Calculated properties

At the DD-PBE0 on HSE06 geometries level, a F_O-N_O pair in monoclinic HfO2 (charge +1, spin 1/2, on the O site with 3 Hf at a mean 2.08 Å and the O site with 3 Hf at a mean 2.08 Å, about C1 symmetry, nucleus: Hf with 5 O at 2.06 to 2.19 Å, 1 N at 2.10 Å and 1 F at 2.17 Å, 2.1 Å from the atom with the most spin) (remark: this charge is never the stable one; the isotropic part lacks core polarization) shows a ¹⁷⁷Hf Fermi contact hyperfine interaction of -23.3 MHz and an axial part (A∥ − A_iso)/2 of the ¹⁷⁷Hf hyperfine tensor of 2.71 MHz.